Computed values

orthorhombic Ti6MnRu5 (space group Immm, no. 71); r²SCAN; partial DOS of Ti 3d states at EF per eV and Ti atom 0.21; partial DOS of Mn 3d states at EF per eV and Mn atom 0.21; partial DOS of Ru 4d states at EF per eV and Ru atom 0.10
hexagonal Y3Zr (space group P-6m2, no. 187); r²SCAN; logarithmic derivative of the magnetic moment with respect to volume 0.31; bulk modulus under hydrostatic loading 49.8 GPa
orthorhombic Rb2NaGeBr5 (space group Cmc2_1, no. 36); HSE06; calculated electronic band gap 2.99 eV
tetragonal RhPt6Sn (space group P4/mmm, no. 123); r²SCAN; DOS at EF with SOC 0.94 per eV per atom
Yb2Ge (space group Pnma); r²SCAN; mean Bader atomic volume of ytterbium 19.7 Å3; mean Bader atomic volume of germanium 37.8 Å3
Li2AgLaCl6 (space group R3); HSE06; calculated minimum direct band gap 5.51 eV; calculated band gap with SOC 5.32 eV; calculated spin-orbit-corrected direct band-gap energy 5.48 eV
Ag2PbNpBr8 (space group P-1); r2SCAN+U; silver electric field gradient (Vzz) -6.50 ×10²¹ V/m²; EFG asymmetry parameter η at the Ag site 0.62; lead electric field gradient (Vzz) -19.4 ×10²¹ V/m²; EFG asymmetry parameter η at the Pb site 0.70
rhombohedral Li4CePu3S8 (space group R-3m, no. 166); r²SCAN; electron density-of-states effective mass 17 mₑ; conduction-band effective DOS at 300 K 1.7e+21 per cm³; separation between the lowest conduction band and the next one of the same spin 0.00 eV; hole DOS mass mdh 15 mₑ; effective density of states at the valence band edge at 300 K 1.5e+21 per cm³; splitting between the top valence band and the next same-spin band 0.45 eV